Calculated properties

At the r2SCAN level, interstitial oxygen in the asymmetric Σ17 (1 -5 5)/(-7 -1 1) boundary with 61.9° misorientation in fluorite-structured CoSi2 (site ranked 41 of 77 from the most stable by a learned potential, 0.99 solute atoms per nm²) (remark: may depend on the cell's size) shows a minimum O-Si internuclear distance of 1.67 Å and an atomic volume of the O solute (Voronoi) of 10.9 Å³. According to r2SCAN, O migration by the interstitial mechanism in RhSi in Pnma (at the highest saddle for diffusion along [010], O next to 2 Si) has a shortest oxygen-silicon distance of 1.66 Å, a d(O–nearest ideal Si site) of 1.25 Å and a jump length λ of the oxygen atom of 1.59 Å. According to r2SCAN, oxygen interstitial migration in titanium disilicide in Fddd (at the highest saddle for diffusion in three dimensions, O next to 3 Si and 1 Ti) has a shortest oxygen-silicon distance of 1.82 Å, a shortest oxygen-titanium distance of 1.94 Å, a d(O–nearest ideal Si site) of 1.63 Å and a jump length λ of the oxygen atom of 1.64 Å. At the r2SCAN level, interstitial O at the asymmetric 104° grain boundary (2 -3 5)/(-1 0 -1) in MnP-type NiSi (site ranked 49 of 156 from the most stable by a learned potential, 0.79 solute atoms per nm²) (remark: may depend on the cell's size) shows a minimum O-Si internuclear distance of 1.71 Å, a Q_Bader of solute O of -1.65 e and an atomic volume of the O solute (Voronoi) of 11.4 Å³.